Computed values

Crystal & System & Functional & Remark & Result \\
\hline
gas-phase ion-pair formation e⁻ + Ru(OMe)3 → Ru(OMe)2⁻ + OCH3⁺ (rearranged) + e⁻ & - & PBE0-D3(BJ)//ωB97X-D3(BJ) & not checked against measurements & thermochemical threshold energy at 0 K 8.70 eV \\
zinc-blende gallium monoarsenide & Ti(Ga) center, defect charge +1, concentration 1e20 cm⁻³, carrier-phonon scattering not included & PBEsol (partly with r2SCAN force constants) + T-matrix and Boltzmann transport & the same calculation in r2SCAN missed its lab check on dopants that give free carriers; the defect's scattering is probably a little low; from a small supercell, whose images affect the defect strongly & lattice thermal conductivity at 300 K (with only the defect's force-constant change) 21.8 W/(m K) \\
Ni6/Mo(110) & most favorable adsorption geometry found, cluster unreacted with the surface & r2SCAN+rVV10 & this method missed its lab check & binding energy per atom against isolated adatoms (positive if bound) 0.31 eV; energy to detach one atom as an isolated adatom 0.53 eV; energy per atom relative to the bulk metal 0.05 eV; binding energy per atom against free atoms (positive if bound) 4.79 eV; energy to split into adsorbed clusters of 4 and 2 atoms 0.60 eV; energy to split into adsorbed clusters of 3 and 3 atoms 0.59 eV \\
B-doped 3C-SiC (F-43m) with 3.12% of the C sites substituted (1.5×10²¹ cm⁻³) & periodic neutral impurities, r2SCAN lattice of the undoped host, spin-orbit coupling neglected & DFT-r2SCAN & the same calculation in HSE06 missed its lab check & calculated change in the band gap on doping (between the host-like band edges) -0.220 eV \\